Simulation summary

Crystal & Symmetry & Case & Functional & Remark & Electron affinity (EA) [eV] & expt. \\
\hline
(001) rutile GeO$_2$ surface & P4$_2$/mnm, #136 & d$_{slab}$ = 7.2 Å & revTPSS & - & 6.12 & - \\
rhombohedral Br$_3$Cr & - & ultrathin sheet, thickness 1 layer & LAK & - & 4.72 & - \\
K4ZnP2 & R-3m & (11-20) surface, 5.7 Å film & DFT (PBE) & - & 1.56 & - \\
(001) O$_2$Ti surface & Pnma, #62 & d$_{slab}$ = 9.0 Å & DFT (PBEsol) & - & 4.00 & O2Ti (phase not stated): electron affinity 4.2 eV (approximate, solar cell photoanode) \\
(11-20) wurtzite MgO surface & - & d$_{slab}$ = 9.9 Å & hybrid DFT (HSE06) & - & 2.08 & MgO (Fm-3m): electron affinity 0.85 eV \\
(010) O$_6$Pb$_2$TiZr surface & Amm2, #38 & d$_{slab}$ = 12.0 Å & DFT (PBEsol) & - & 3.12 & - \\
Bi$_2$S$_3$Sb$_2$SeTe$_2$ & - & ultrathin sheet & HSE06@PBE & - & 4.78 & - \\
(110) Cd$_2$Te$_3$Zn surface & Cmc2$_1$, #36 & d$_{slab}$ = 8.8 Å & HSE06@PBE & - & 3.34 & - \\
(010) β-NaFeO2-type GaLiS$_2$ surface & - & d$_{slab}$ = 15.8 Å & PBE0@PBE & - & 2.71 & - \\
Ge5SiP6 & Cm & sheet, 1 layer & DFT (LDA) & - & 4.18 & - \\
CdI2-type Se$_2$Sn & - & ultrathin sheet, 3 monolayers & DFT (r2SCAN) & - & 5.30 & Se2Sn (P-3m1): electron affinity 5.18 eV (n-type) \\
MoS$_3$SeW & Cm, #8 & ultrathin sheet, thickness 1 layer & PBE+D3(BJ) & doubtful & 3.65 & - \\